Calculated properties

Calculations on Sn on Ga's site next to interstitial H in InGaZnO4 (P2/m) (with its cations ordered, net spin 1 μB at charge +1 and 0 μB at charge 0, in a metastable form at charge 0) with DD-r2SCAN (remark: one charge is never the lowest (negative U); the pair isn't bound at some charges; one vibration describes it poorly; such values missed their lab check) yield a Huang–Rhys factor on the q = +1 potential energy surface, starting from the q = 0 structure of 61, an effective phonon energy ħΩ in charge state +1, along the +1/0 configuration coordinate of 21 meV, an effective phonon energy ħΩ in charge state 0, along the +1/0 configuration coordinate of 27 meV and a full width at half maximum of the emission band at 0 K for hole capture at charge 0 of 0.42 eV. Calculations on zinc-blende-type Al0.75Sc0.25N alloyed with Lu at a cation fraction of 8.33% (zero pressure, one Al32Sc12Lu4N48 SQS) with r2SCAN+rVV10 (remark: not checked against measurements) yield an energy relative to the wurtzite phase of 118.7 meV per formula unit. Calculations on a free-standing 0.48 nm diameter [100] nanowire of IrAl (Pm-3m) (4 atoms per repeat, as Al2Ir2, 300 K, current along the wire) with PBEsol on rescaled r2SCAN geometries (remark: not checked against measurements) yield a conductance in the ballistic limit of 2.28 G₀, an area-normalized ballistic conductance of 0.988 ×10¹⁵ S/m², a ratio of ballistic conductance per cross-sectional area to that of the bulk of 2.88, an electrical conductivity normalized to the bulk value for the same constant relaxation time of 2.95 and a G↑/(G↑ + G↓) in the ballistic limit (↑ = majority spin) of 44 %. With rev-vdW-DF2//r2SCAN+rVV10, we obtain for tetrakis(ethylmethylamido)hafnium adsorbed on a full inhibitor layer of trimethoxy(propyl)silane (bound by Si(nPr)(OMe)3 → SiC5H13O2* + CH2O* + ½ H2; 2.0 per nm²) on W (110), bare (slab cell with a surface area of 1.48 nm²) (remark: not checked against measurements) a molecular adsorption energy, E(surface + molecule) − E(surface) − E(molecule) of -0.86 eV. Calculations on a regular C-C bond near the interface of SiO2 on the polar faces of 4H-SiC (model 4) (1.1 Å into the 4H-SiC from interface 1, the Si face, (0001), of 4H-SiC against SiO2, at a site bonded to 1 C + 3 Si) with HISS (remark: one site in one model; the defect moves or rebonds away from this site; the same calculation in HSE06 missed its lab check) yield a disproportionation energy U_eff for 2 D^q → D^(q+1) + D^(q−1), q = +1 of -1.86 eV and a disproportionation energy U_eff for 2 D^q → D^(q+1) + D^(q−1), q = 0 of 5.31 eV. With r2SCAN+rVV10, we obtain for the band of the antisymmetric C-H stretch of CH2 bonded to C and S (mixed with the antisymmetric C-H stretch of CH3 bonded to C; one mode per cell) at the reacting site after the step EtSH → SEt* + H* (EtSH dissociates at a bond to H) on Cu(111) with no preadsorbed species (A_cell = 0.9 nm²) (remark: the product may have lower forms) a bond length averaged over the stretching bonds of 1.093 Å, a longitudinal Cartesian force constant between the bonded atoms of 30.1 eV/Å² and a band composition (share of the assigned motion) of 60 %. Calculations on the gas-phase reaction Fe(EtCp)2 → Fe(EtCp) + EtCp with a collision-limit estimate on r2SCAN-D4//PBE0-D3(BJ) (remark: not checked against measurements; a ground state's spin is unsure) yield a log10 of the upper limit to the high-pressure-limit rate constant (s⁻¹) at 200 °C of -26.7, a log10 of the upper limit to the high-pressure-limit rate constant (s⁻¹) at 300 °C of -18.1 and a log10 of the upper limit to the high-pressure-limit rate constant (s⁻¹) at 400 °C of -12.1. Calculations on an O atom (bonded to 4 In; 3.49 Å from the defect) at interstitial H (charge +1; as a hydroxyl; nearest metals In at 2.5 Å, In at 2.7 Å, Zn at 2.7 Å, In at 2.9 Å and In at 3.1 Å) in a-InGaZnO (In:Ga:Zn = 10:1:1) with r2SCAN (remark: such values missed their lab check; a learned potential made the glass) yield a nuclear quadrupole coupling constant C_Q of ¹⁷O of -2.37 MHz and an EFG tensor asymmetry of 0.14. Calculations on an isolated system of one neutral silicon atom and one neutral phosphorus atom (lowest-lying state found, classical elastic scattering, repulsive part of the interaction, vs. relative kinetic energy) with scalar-relativistic Hartree-Fock (remark: not checked against measurements) yield a diffusion cross-section Q⁽¹⁾ at E = 100 eV of 2.94 Å², a diffusion cross-section Q⁽¹⁾ at E = 300 eV of 1.54 Å², a diffusion cross-section Q⁽¹⁾ at E = 1000 eV of 0.706 Å² and a diffusion cross-section Q⁽¹⁾ at E = 3000 eV of 0.283 Å². With rev-vdW-DF2, we obtain for CCHC adsorbed on Rh(111) precovered with 2.0 CN per nm² (1.01 nm² cell) a nearest surface Rh distance from adsorbate C of 1.95 Å, a r(C–C) within the adsorbate of 1.46 Å and an adsorbate C–H bond length of 1.10 Å. Calculations on monoclinic (P21/c) HfO2 with Zr on 50% of the cation sites, with the dopants filling adjacent cation planes in turn, normal to the polar phase's b axis (stress-free, Hf16Zr16O64 cell) with HSE06 (remark: not checked against measurements) yield an average ion-clamped dielectric constant ε_∞ of 4.39. With r2SCAN on r2SCAN+rVV10 geometries, we obtain for a C atom (bonded to 3 H and Si; one of 3 alike) of gaseous chlorotrimethylsilane (SiMe3Cl) (free molecule) an atoms-in-molecules (AIM) charge on C in the ground state of -0.79 e and a Bader charge on C in the core-hole state, including the charge of the hole of -1.41 e.